Calculations on a Si atom (bonded to 4 O at 1.60 to 1.67 Å; 4.2 Å from the defect's centre; 1.1 Å into the amorphous SiO2 from the interface) at an O vacancy with added N (charge +4; spin moment 1 μB; 0.4 Å into the amorphous SiO2 from the interface) in a stack of a-SiO₂/a-InGaZnO₄ stack with HSE06 ΔSCF (remark: atoms' shifts narrowly missed their lab check; one small model of the interface; the mean of any spin-split line; includes a wider rearrangement of the stack; atoms move off their sites; the passivant doesn't stay bonded at the defect; the frozen core made Si's shifts 12% too large in test molecules) yield a core-level Si 2p binding-energy shift (relative to the mean line inside the amorphous SiO2 without the defect) of 1.21 eV.
With PBE0-D3(BJ)//ωB97X-D3(BJ), we obtain for the gas-phase dissociative ionization e⁻ + Ni(CO)3(NMe3) → Ni(CO)2(NMe3) + CO⁺ + 2 e⁻ (remark: not checked against measurements) a thermochemical threshold energy at 0 K of 15.13 eV.
With harmonic transition-state theory on rev-vdW-DF2, we obtain for the reaction CuCl* + Al* → AlCl* + Cu* on Al-terminated θ-CuAl2(001) precovered with 15.7 Al per nm² (supercell area of 1.46 nm²) (remark: this method missed its lab check on clean surfaces' barriers; the surface itself rearranges; an adsorbed state may be short-lived; the barrier may be too low, as DFT didn't follow the whole path; only an estimate, as no saddle converged) a log10 of the backward rate constant in s⁻¹ (300 °C, per site at unit coverages) of 5.4.
With LAK on r2SCAN geometries, we obtain for an O atom (bonded to 3 In and 1 Zn; 2.68 Å from the defect) at an O vacancy holding one H (charge -1; as H on metal; the missing O was bonded to 2 In and 2 Zn; nearest metals Zn at 2.0 Å, In at 2.1 Å, In at 2.3 Å, Zn at 2.4 Å and Ga at 2.7 Å) in amorphous phase of In-Ga-Zn-O with 2:1:2 cation stoichiometry (remark: such values missed their lab check; a learned potential made the glass; it may ionize in a larger cell; metals trap two of the electrons, and in HSE06 such forms are almost never as stable as charge +1) a quadrupole coupling C_Q of ¹⁷O of -2.61 MHz.